We ran DFT-LDA on TiRu2Al (R-3m) (on the lattice of MnRu2Al) and found that its density of electronic states g(E) within roughly 0.4 eV on either side of the Fermi level is 0.780 states/eV per atom.

When CrRu (Pm-3m) is calculated with DFT (PBEsol), the density of electronic states g(E) within roughly 0.4 eV on either side of the Fermi level is 1.446 states/eV per atom, the spin polarization ratio near the Fermi energy is 58.90 %, the highest Γ-point phonon frequency of the simulation cell is 258.9 cm^-1 and the largest single-site spin moment (m_max) is 1.696 μ_B.

When Ba2Mg2Al (C2/m) is calculated with SOGGA, the density of electronic states g(E) within roughly 0.4 eV on either side of the Fermi level is 0.793 states/eV per atom.

When Zr6AlGa2C3 (C2/m) is calculated with LAK, the density of electronic states g(E) within roughly 0.4 eV on either side of the Fermi level is 0.325 states/eV per atom.

When ZrMo3S5Te3 (P3m1) is calculated with HSE06+D3(BJ), the density of electronic states g(E) within roughly 0.4 eV on either side of the Fermi level is 0.147 states/eV per atom, the spin polarization ratio near the Fermi energy is 15.51 %, the Voigt–Reuss–Hill shear modulus is 40.35 GPa, the Young's modulus (Voigt–Reuss–Hill average) is 100.9 GPa, the elastic stiffness c11 is 172.5 GPa and the elastic stiffness c12 is 72.90 GPa.

When Pt5Sn (C2/m) is calculated with DFT (r2SCAN), the density of electronic states g(E) within roughly 0.4 eV on either side of the Fermi level is 0.736 states/eV per atom and the highest Γ-point phonon frequency of the simulation cell is 183.9 cm^-1.

When LaY2Al9 (R-3m) is calculated with DFT (r2SCAN), the density of electronic states g(E) within roughly 0.4 eV on either side of the Fermi level is 0.466 states/eV per atom.

We ran HSE06+D3(BJ) on ZrSnPt3Se10 (P3m1) (at 1.5 GPa) and found that its density of electronic states g(E) within roughly 0.4 eV on either side of the Fermi level is 0.089 states/eV per atom.

We ran r2SCAN+rVV10 on SnGe5 (P-4m2) and found that its density of electronic states g(E) within roughly 0.4 eV on either side of the Fermi level is 0.043 states/eV per atom.

We ran r2SCAN+D3(BJ)-ATM on Mg2Y6GaSi3 (I4mm) and found that its density of electronic states g(E) within roughly 0.4 eV on either side of the Fermi level is 0.711 states/eV per atom.

When NbFeNiGa (I-4m2) is calculated with r2SCAN+rVV10, the density of electronic states g(E) within roughly 0.4 eV on either side of the Fermi level is 0.373 states/eV per atom, the spin polarization ratio near the Fermi energy is 20.85 % and the largest single-site spin moment (m_max) is 1.501 μ_B.

We ran DFT (PBEsol) on Sc3HfNb2P6 (C2/m) and found that its density of electronic states g(E) within roughly 0.4 eV on either side of the Fermi level is 0.390 states/eV per atom.

When Ca3Sn2Cu2As4 (P-3m1) is calculated with DFT-LDA, the density of electronic states g(E) within roughly 0.4 eV on either side of the Fermi level is 0.125 states/eV per atom.

We ran DFT (r2SCAN) on MgMn3AuSn (R3m) (remark: not the ground state; doubtful) and found that its density of electronic states g(E) within roughly 0.4 eV on either side of the Fermi level is 1.048 states/eV per atom and its highest Γ-point phonon frequency of the simulation cell is 264.8 cm^-1.

We ran DFT (PBEsol) on C15 NdIr2 and found that its density of electronic states g(E) within roughly 0.4 eV on either side of the Fermi level is 2.402 states/eV per atom, its spin polarization ratio near the Fermi energy is 75.75 % and its largest single-site spin moment (m_max) is 2.957 μ_B.

We ran optB88-vdW on TiSn3S6Te2 (P3m1) and found that its density of electronic states g(E) within roughly 0.4 eV on either side of the Fermi level is 0.313 states/eV per atom.